First-principles data

Ba16SrV7I48 in P-1, (010) surface
functional: r2SCAN+U+rVV10
E_surf: 0.37 J/m2